r2SCAN predicts that delafossite silver cobalt oxide (space group R3̄m) has a density ρ of 7.59 g cm⁻³, an energy above the lowest-energy combination of other phases of -112 meV per atom and a cohesive energy per atom of 4.32 eV per atom.

r²SCAN+U gives monoclinic FeNiY₂O₆ (space group P2₁/c) a density ρ of 5.87 g cm⁻³ and a Fermi-level density of states of 0.125 per eV per atom.

r²SCAN+U predicts that orthorhombic MnCa₂O₃ (space group Pmmn) has a density ρ of 3.96 g cm⁻³ and an energy above the lowest-energy combination of other phases of 18 meV per atom.

PBE gives cubic YNaRb₂F₆ (space group Fm3̄m) a density ρ of 3.60 g cm⁻³, an energy above the lowest-energy combination of other phases of -12 meV per atom and a cohesive energy per atom of 4.70 eV per atom.

r2SCAN predicts that Sc3SnB (space group Pm-3m) has a density ρ of 4.37 g cm⁻³, a cohesive energy per atom of 4.99 eV per atom and a Fermi-level density of states of 0.241 per eV per atom.

r2SCAN gives tetragonal Mn₂La₂O₃Se₂ (space group I4/mmm) a density ρ of 6.09 g cm⁻³, an energy above the lowest-energy combination of other phases of -7 meV per atom and a cohesive energy per atom of 5.64 eV per atom.

r2SCAN gives Na3La2(BO3)3 (space group Amm2) a density ρ of 4.09 g cm⁻³, an energy above the lowest-energy combination of other phases of -2 meV per atom and a cohesive energy per atom of 6.11 eV per atom.

r²SCAN+rVV10 predicts that cubic copper(I) hydride (space group F4̄3m) (no spin) has a density ρ of 6.91 g cm⁻³ and a cohesive energy per atom of 3.12 eV per atom. In experiments on CuH (wurtzite, P63mc), the density is 6.41 g/cm³.